First-principles data

HSE predicts that an O vacancy near the interface of SiO2 on Si(001) under 1.5% biaxial tension (0.3 Å into the Si from interface 1, at a site bonded to 2 Si) (remark: one site in one model; shallow levels aren't counted) has a stable charge across the gap of Si of 0.00 e.